Simulation summary

zinc-blende SiGe (F-43m), B on Ge's site next to a vacancy of Si, an ordered alloy, charge 0, spin 1/2, about Cs symmetry, nucleus: Ge with 3 Si at 2.41 to 2.48 Å, 3.69 Å from the atom with the most spin, mean of 2 alike | hybrid DFT (HSE06) (remark: rough, as it's sensitive to the k-mesh; the isotropic part lacks core polarization) | smallest-magnitude principal value of the ⁷³Ge hyperfine tensor: -30.4 MHz | ⁷³Ge A-tensor principal component (second largest in magnitude): -31.3 MHz | principal component of A(⁷³Ge) with the largest absolute value: -36.7 MHz
α-quartz GeO₂, vacancy–vacancy complex (V_{O}–V_{O}), charge -1, spin 1/2, about C2 symmetry, nucleus: Ge with 2 O at 1.83 Å, with the most spin | hybrid DFT (HSE06) (remark: the isotropic part lacks core polarization) | smallest-magnitude principal value of the ⁷³Ge hyperfine tensor: -481 MHz | ⁷³Ge A-tensor principal component (second largest in magnitude): -488 MHz | principal component of A(⁷³Ge) with the largest absolute value: -512 MHz
Ge-I, Ge interstitial, at the measured lattice, charge +1, spin 1/2, about Cs symmetry, nucleus: Ge with 4 Ge at 2.41 to 2.55 Å, part of the defect and with the most spin | hybrid DFT (HSE06) (remark: this charge is never the stable one; the isotropic part lacks core polarization) | smallest-magnitude principal value of the ⁷³Ge hyperfine tensor: -54.9 MHz | ⁷³Ge A-tensor principal component (second largest in magnitude): -56.5 MHz | principal component of A(⁷³Ge) with the largest absolute value: -117 MHz